SrRhZnSi₂ (I4̄m2); r2SCAN meta-GGA; formation enthalpy -0.57 eV atom⁻¹
Y₃Al₄Ge₂ (P6̄2m); r2SCAN meta-GGA; formation enthalpy -0.64 eV atom⁻¹
Sr₄Ag₂In (R3̄m); r2SCAN meta-GGA; formation enthalpy -0.28 eV atom⁻¹
V₄Mn₃Ru (Pmmm); r2SCAN meta-GGA; formation enthalpy -0.25 eV atom⁻¹